Simulation summary

SiSn [Imm2], (100) surface, 6.3 Å film, hydrogen-capped
functional: DFT (PBEsol)
E_surf with the bulk solid and H₂ molecules as reference states: 0.241 J/m^2

zinc-blende SnC [F-43m], (110) surface, 7.2 Å film, hydrogen-capped
functional: SevenNet-l3i5+D3(BJ) (machine-learned potential)
E_surf with the bulk solid and H₂ molecules as reference states: 0.068 J/m^2

diamond-cubic Ge [Fd-3m], (111) surface, 6.6 Å film, hydrogen-capped
functional: DFT (PBEsol)
E_surf with the bulk solid and H₂ molecules as reference states: 0.304 J/m^2

3C-silicon carbide(110) surface, H-terminated 6.2 Å slab
functional: DFT (PBE)
E_surf with the bulk solid and H₂ molecules as reference states: -0.092 J/m^2

hexagonal diamond silicon(11-20) surface, H-terminated 9.6 Å slab
functional: DFT (PBEsol)
E_surf with the bulk solid and H₂ molecules as reference states: 0.197 J/m^2

ordered Ge₀.₂₅Si₀.₇₅(010) surface [Imm2, no. 44], H-terminated 19.2 Å slab
functional: rev-vdW-DF2
E_surf with the bulk solid and H₂ molecules as reference states: 0.366 J/m^2

cubic diamond (carbon), (111) surface, H-terminated 14.4 Å slab
functional: DFT (LDA)
E_surf with the bulk solid and H₂ molecules as reference states: -1.065 J/m^2

ordered Sn₀.₂₅Ge₀.₇₅(11-20) surface [R3m, no. 160], H-terminated 4.2 Å slab
functional: MACE-MPA-0 (machine-learned potential)
E_surf with the bulk solid and H₂ molecules as reference states: 0.289 J/m^2

zinc-blende Si₀.₅Ge₀.₅(110) surface [F-43m, no. 216], H-terminated 9.9 Å slab
functional: DFT (PBEsol)
remark: doubtful: it includes the strain energy of another functional's geometry
E_surf with the bulk solid and H₂ molecules as reference states: 0.287 J/m^2

lonsdaleite-type tin(0001) surface, H-terminated 7.6 Å slab
functional: DFT (LDA)
E_surf with the bulk solid and H₂ molecules as reference states: 0.350 J/m^2

Si3GeSn2 [I-4m2], (100) surface, 4.1 Å film, hydrogen-capped
functional: DFT (PBEsol)
E_surf with the bulk solid and H₂ molecules as reference states: 0.266 J/m^2

Si2GeSn [R3m], (11-20) surface, 4.1 Å film, hydrogen-capped
functional: DFT (PBEsol)
remark: doubtful: it includes the strain energy of another functional's geometry
E_surf with the bulk solid and H₂ molecules as reference states: 0.193 J/m^2

SnGe [F-43m], (110) surface, 6.5 Å film, hydrogen-capped
functional: DFT (PBEsol)
E_surf with the bulk solid and H₂ molecules as reference states: 0.429 J/m^2

ordered Sn₀.₅Ge₀.₂₅Si₀.₂₅(11-20) surface [P3m1, no. 156], H-terminated 6.3 Å slab
functional: DFT (r2SCAN)
E_surf with the bulk solid and H₂ molecules as reference states: 0.142 J/m^2

ordered Sn₀.₂₅Si₀.₇₅(001) surface [Pmma, no. 51], H-terminated 11.4 Å slab
functional: DFT (PBE)
remark: doubtful: it includes the strain energy of another functional's geometry
E_surf with the bulk solid and H₂ molecules as reference states: 0.725 J/m^2

SnGeSi(001) surface [C2/m, no. 12], H-terminated 16.0 Å slab
functional: DFT (PBEsol)
E_surf with the bulk solid and H₂ molecules as reference states: 0.574 J/m^2

SnGeSi₄(010) surface [Imm2, no. 44], H-terminated 8.0 Å slab
functional: DFT (LDA)
remark: doubtful: it includes the strain energy of another functional's geometry
E_surf with the bulk solid and H₂ molecules as reference states: 0.034 J/m^2

ordered Sn₀.₂₅Si₀.₂₅Ge₀.₅(001) surface [C2/m, no. 12], H-terminated 14.2 Å slab
functional: MACE-MPA-0 (machine-learned potential)
E_surf with the bulk solid and H₂ molecules as reference states: 0.358 J/m^2

Si₅C(100) surface [I-4m2, no. 119], H-terminated 3.6 Å slab
functional: PET-OMAD-S (machine-learned potential)
E_surf with the bulk solid and H₂ molecules as reference states: -0.126 J/m^2

ordered Ge₀.₁₂₅Si₀.₈₇₅(010) surface [Cmm2, no. 35], H-terminated 14.2 Å slab
functional: DFT (LDA)
remark: doubtful: it includes the strain energy of another functional's geometry
E_surf with the bulk solid and H₂ molecules as reference states: 0.247 J/m^2

Sn2Ge3 [C2/m], (100) surface, 18.7 Å film, hydrogen-capped
functional: DFT (PBE)
E_surf with the bulk solid and H₂ molecules as reference states: 0.443 J/m^2

Ge₅Si(11-20) surface [P3m1, no. 156], H-terminated 8.1 Å slab
functional: DFT (LDA)
remark: doubtful: it includes the strain energy of another functional's geometry
E_surf with the bulk solid and H₂ molecules as reference states: 0.138 J/m^2

GeSi₅(100) surface [Imm2, no. 44], H-terminated 3.9 Å slab
functional: PET-OMat-S (machine-learned potential)
E_surf with the bulk solid and H₂ molecules as reference states: 0.101 J/m^2

Ge2Si3 [C2/m], (001) surface, 5.3 Å film, hydrogen-capped
functional: DFT (LDA)
remark: doubtful: it includes the strain energy of another functional's geometry
E_surf with the bulk solid and H₂ molecules as reference states: 0.076 J/m^2